DFT results

We ran LAK + Landauer transport on Zn substituting for Al at the Σ3 (111)[1-10] symmetric tilt grain boundary in CsCl-type NiAl (solute coverage of 1.76 nm⁻²) (remark: the same calculation in r2SCAN missed its lab check on pure metals' clean boundaries; the solute hardly binds there; the solute's site lies off the boundary plane; may not be converged) and found that its Δγ_GB (specific resistance change from the clean GB) is 0.032 fΩ m², its area-specific resistance is 0.750 fΩ m², its average probability of electron reflection is 44.7 % and its area-normalised Landauer conductance, G/A is 0.5963 ×10¹⁵ S/m².